{"compound": "Ca3ZrSn2O9", "space_group": "Cmmm", "system": "in the Pb3ZrSn2O9 lattice", "method": "r2SCAN", "average nearest-neighbor distance ⟨dNN⟩ [Å]": 2.158, "average of the 12 shortest interatomic distances from the Ca site [Å]": 2.910}
{"compound": "CsPbBr3 (cesium lead bromide)", "space_group": "Pm-3m", "system": "in the CsPbI3 lattice", "method": "PBEsol", "average nearest-neighbor distance ⟨dNN⟩ [Å]": 3.389, "average of the 2 shortest interatomic distances from the Br site [Å]": 3.130}
{"compound": "NiS", "space_group": "Cmc21", "system": "on the lattice of MnS", "method": "PBEsol", "average nearest-neighbor distance ⟨dNN⟩ [Å]": 2.298, "average of the 4 shortest interatomic distances from the Ni site [Å]": 2.326}
{"compound": "Y2O3 (yttrium oxide)", "space_group": "Pbcn", "system": "in the In2O3 lattice", "method": "PBE", "average nearest-neighbor distance ⟨dNN⟩ [Å]": 2.174, "average of the 6 shortest interatomic distances from the Y site [Å]": 2.229}
{"compound": "AlAs", "space_group": "F-43m", "system": "on the lattice of AlP", "method": "PBE", "average nearest-neighbor distance ⟨dNN⟩ [Å]": 2.384, "average of the 4 shortest interatomic distances from the As site [Å]": 2.384}
{"compound": "In4SbBi3", "space_group": "Pmma", "system": "shear strain of +4.5% between the [100] and [001] directions", "method": "PBE", "average nearest-neighbor distance ⟨dNN⟩ [Å]": 3.096, "minimum first-shell distance around Sb [Å]": 3.058, "longest center-to-vertex distance in the Sb coordination polyhedron [Å]": 3.071}
{"compound": "In3Ga2P3As2", "space_group": "Imm2", "system": "(001) biaxial strain, ε∥ = +1%, ε⊥ = 0", "method": "PBEsol", "average nearest-neighbor distance ⟨dNN⟩ [Å]": 2.492, "minimum first-shell distance around In [Å]": 2.551, "longest center-to-vertex distance in the In coordination polyhedron [Å]": 2.617}
{"compound": "TiSnSi2O8", "space_group": "C2", "method": "r2SCAN", "average nearest-neighbor distance ⟨dNN⟩ [Å]": 1.662, "average of the 4 shortest interatomic distances from the Ti site [Å]": 1.802}
{"compound": "hexagonal lanthanum oxide", "space_group": "P-3m1", "system": "(0001) biaxial strain, ε∥ = +3%, ε⊥ = 0", "method": "PBEsol", "average nearest-neighbor distance ⟨dNN⟩ [Å]": 2.477, "minimum first-shell distance around La [Å]": 2.406, "longest center-to-vertex distance in the La coordination polyhedron [Å]": 2.763}
{"compound": "Zn2SbAsO7", "space_group": "C2/m", "system": "in the Zn2VAsO7 lattice", "method": "PBEsol", "average nearest-neighbor distance ⟨dNN⟩ [Å]": 1.822, "average of the 4 shortest interatomic distances from the Sb site [Å]": 1.905}
{"compound": "ScSbO4", "space_group": "I41/amd", "system": "in the ScPO4 lattice", "method": "PBEsol", "average nearest-neighbor distance ⟨dNN⟩ [Å]": 1.816, "average of the 4 shortest interatomic distances from the Sb site [Å]": 1.789}
{"compound": "CuO", "system": "sheet, on the lattice of SnO", "method": "PBE", "average nearest-neighbor distance ⟨dNN⟩ [Å]": 1.942, "out-of-plane distance between the outermost atoms [Å]": 0.543, "average of the 4 shortest interatomic distances from the Cu site [Å]": 1.942}
{"compound": "Cu3TaAs2I2", "space_group": "Cmm2", "system": "(010) biaxial strain, ε∥ = +1.5%, ε⊥ = 0", "method": "PBEsol", "average nearest-neighbor distance ⟨dNN⟩ [Å]": 2.463, "minimum first-shell distance around Cu [Å]": 2.390}
{"compound": "ZrGeO4 (zirconium germanate)", "space_group": "Cmmm", "system": "in the ZrSiO4 lattice", "method": "PBE", "average nearest-neighbor distance ⟨dNN⟩ [Å]": 1.900, "average of the 6 shortest interatomic distances from the Ge site [Å]": 1.900}
{"compound": "RbMgF3 (rubidium magnesium fluoride)", "space_group": "Pm-3m", "system": "in the CsMgF3 lattice", "method": "PBE", "average nearest-neighbor distance ⟨dNN⟩ [Å]": 2.302, "average of the 12 shortest interatomic distances from the Rb site [Å]": 3.006}
{"compound": "Y3AlN4", "space_group": "P3m1", "system": "in the In3AlN4 lattice", "method": "PBEsol", "average nearest-neighbor distance ⟨dNN⟩ [Å]": 2.033, "average of the 4 shortest interatomic distances from the Y site [Å]": 2.146}